Simulation summary

| Compound | Space group | System | Functional | Remark | Result |
|---|---|---|---|---|---|
| MnPb2 | I4/mcm | - | r2SCAN+SOC | not the ground state | near-Fermi-level density of states (DOS, window half-width ≈ 0.4 eV) 0.585 states/eV per atom; max. atomic spin moment ms 4.067 μ_B; highest atom-resolved orbital moment mL in absolute value 0.047 μ_B |
| Ir1 Mn1 Rh1 Ta1 | Pmmm, No. 47 | - | TASK | - | near-Fermi-level density of states (DOS, window half-width ≈ 0.4 eV) 0.567 states/eV per atom; spin polarization ratio near the Fermi energy -32.36 %; max. atomic spin moment ms 3.727 μ_B |
| Ni1 Si1 Sr1 | P4/nmm, No. 129 | - | HSE06 | - | near-Fermi-level density of states (DOS, window half-width ≈ 0.4 eV) 0.510 states/eV per atom; max. Γ phonon freq. (computed cell) 353.1 cm^-1 |
| Ge4 Si1 Sn7 | P3m1, No. 156 | +1.6% biaxial strain in the (0001) plane | WC | - | near-Fermi-level density of states (DOS, window half-width ≈ 0.4 eV) 0.123 states/eV per atom |
| Ta3VPt4 | I4/mmm | - | r²SCAN | - | near-Fermi-level density of states (DOS, window half-width ≈ 0.4 eV) 0.608 states/eV per atom; max. Γ phonon freq. (computed cell) 230.2 cm^-1; mixing energy relative to VPt and TaPt in the P4/mmm structure 5.926 meV atom⁻¹ |
| TiNiSi4 | C2/m | - | AM05 | - | near-Fermi-level density of states (DOS, window half-width ≈ 0.4 eV) 0.360 states/eV per atom |
| Cd3 Sn1 Zn2 | P4/mmm, No. 123 | - | r2SCAN+rVV10 | - | near-Fermi-level density of states (DOS, window half-width ≈ 0.4 eV) 0.320 states/eV per atom |
| Ce3 Ni2 O6 | I4/mmm, No. 139 | - | PBEsol+SOC | - | near-Fermi-level density of states (DOS, window half-width ≈ 0.4 eV) 1.463 states/eV per atom; max. atomic spin moment ms 0.489 μ_B; highest atom-resolved orbital moment mL in absolute value 0.261 μ_B |
| In2 Ti2 Zn1 Zr1 | I4/mmm, No. 139 | - | BEEF-vdW | - | near-Fermi-level density of states (DOS, window half-width ≈ 0.4 eV) 0.937 states/eV per atom |
| Ag4 Au3 Cu1 Sb4 | I-42m, No. 121 | - | PBEsol | - | near-Fermi-level density of states (DOS, window half-width ≈ 0.4 eV) 0.306 states/eV per atom |
| La1 N2 Ni1 | P4/mmm, No. 123 | - | HSE06 | - | near-Fermi-level density of states (DOS, window half-width ≈ 0.4 eV) 0.623 states/eV per atom; max. Γ phonon freq. (computed cell) 679.6 cm^-1 |
| Pb1 Rh10 Sn1 | C2/m, No. 12 | -2% uniaxial strain along [100] | r²SCAN | - | near-Fermi-level density of states (DOS, window half-width ≈ 0.4 eV) 1.168 states/eV per atom; strain energy per atom 3.763 meV atom⁻¹; uniaxial stress (+ tensile, − compressive) -4.105 GPa |